DFT results

## CaLi$_2$Br$_4$ (space group C2/m), (110) surface, 16.2 Å film
r²SCAN results
surface energy per unit area: 0.3 J/m²

## IrV$_3$Zr$_2$ (space group P6$_3$/mmc), (10$\bar{1}$0) surface, 13.3 Å film
r2SCAN+SOC results
remark: doubtful: it includes the strain energy of another functional's geometry
surface energy per unit area: 2.5 J/m²

## alpha-Cu3V2O8 (space group P-1), (001) surface, 6.1 Å film
HSE06 results
surface energy per unit area: 0.5 J/m²

## SnPdAuAg (space group F$\bar{4}$3m), (110) surface, 4.6 Å film
BEEF-vdW results
remark: doubtful: it includes the strain energy of another functional's geometry
surface energy per unit area: 0.6 J/m²